1. corundum (aluminium oxide), Ta_Al defect, charge +1, spin 1/2, about C1 symmetry, nucleus: Al with 6 O at 1.84 to 1.98 Å, 3.29 Å from the atom with the most spin: HSE06 (remark: the isotropic part lacks core polarization) principal ²⁷Al hyperfine value (smallest in size) 20.7 MHz, principal ²⁷Al hyperfine value (middle in size) 21.3 MHz, principal ²⁷Al hyperfine value (largest in size) 25.0 MHz
2. wurtzite AlN (P63mc), B on Al's site next to Sc on Al's site, charge -1, spin 1/2, about C1 symmetry, nucleus: Al with 4 N at 1.88 to 1.90 Å, 5.31 Å from the atom with the most spin: HSE06 (remark: the isotropic part lacks core polarization) principal ²⁷Al hyperfine value (smallest in size) 51.2 MHz, principal ²⁷Al hyperfine value (middle in size) 51.3 MHz, principal ²⁷Al hyperfine value (largest in size) 57.6 MHz